Calculated properties

Within r2SCAN-D4/SMD//B3LYP-D4, the aqueous cleavage of the Si-As bond of SiF3-AsH2 (a cluster model of arsenic-doped silicon) by HF (3 further explicit waters, etchant at 1 mol/L, associative path) (remark: this method missed its lab check; in ωB97M-V/SMD it lies below a neighboring minimum, so is no barrier from that side) is found to have an activation free energy ΔG‡ from the isolated reactants to TS1 at 25 °C (H transfer with formation of the Si-F bond) of 30.8 kJ/mol.

The band of the O-H stretch of hydrogen-bonded OH bonded to Si (one mode per cell) at the reacting site after the step O-SiMe3* + MgCp2 → O-Mg(C5H5)* + Si(C5H5)Me3 (earlier: SiMe3(NMe2) binds at O-H and loses NMe2 as HNMe2) on alpha-cristobalite SiO2 (101) surface carrying 4.9 × 10¹⁴ single silanols/cm² (1.6 nm² cell) was studied in r2SCAN+rVV10 (remark: the product may have lower forms), where its mean internuclear distance r of the bonds taking part in the stretch equals 0.975 Å, its Cartesian harmonic force constant k coupling the two atoms along their bond equals 44.2 eV/Å² and its H···O hydrogen bond distance equals 2.14 Å.

Within HSE06//r2SCAN+rVV10, initially bare 4H-SiC(11-20), after adsorbing 3.7 S per nm² (1.07 nm² cell) (remark: r2SCAN+rVV10 missed its lab check on level shifts) is found to have an E_vac(modified) − E_vac(unmodified), each relative to the potential deep in the slab of 0.01 eV.

Within r2SCAN-D4//ωB97X-D3(BJ), the gas-phase activation of CH3OH by Rh(Me-amd)(CO)2 to give the oxidative addition product RhH(Me-amd)(CH3O)(CO)2 (Me-amd: N,N'-dimethylacetamidinate) (remark: the same calculation in ωB97M-V missed its lab check on transition metals' reaction enthalpies; a species has a lower, rearranged form) is found to have a ΔH of reaction at 298 K of 57.6 kJ/mol.